Computed values

Calculations on YCuZn₃ intermetallic (space group #63) with r2SCAN yield a ρλ figure of merit along the worst transport axis of 12.2 ×10⁻¹⁶ Ω m².

Calculations on Rb₂KIrH₆ (rubidium potassium iridium hydride) (space group #225) with r2SCAN yield a G of 17.1 GPa, an elastic modulus (E) of 42.5 GPa, a Poisson ratio (ν) of 0.24, a D_calc of 4.34 g cm⁻³, a bulk modulus B of 27.4 GPa and an elastic anisotropy (universal index) of 0.00.

Calculations on ThSn₂F₈ (thorium tin fluoride) (space group #12) with r2SCAN+rVV10 yield an effective mass of electrons of 1.00 mₑ.

Calculations on C₄₂H₃₀N₂O₂ (space group #2) with r2SCAN yield a r²SCAN energy gap without spin-orbit interaction of 1.97 eV.